Simulation summary

HSE06-D3(BJ)//r2SCAN+rVV10 run on α-AlF3(01-12) at its fivefold-coordinated site, ligand transfer F* + SiCl(CH3)3 → Cl* + SiF(CH3)3, which hands Cl to a top Al atom (originally bonded to 5 F), lateral cell area of 1.92 nm² (remark: not checked against measurements) finished: energy of the deepest minimum found relative to the separated reactants = -1.78 eV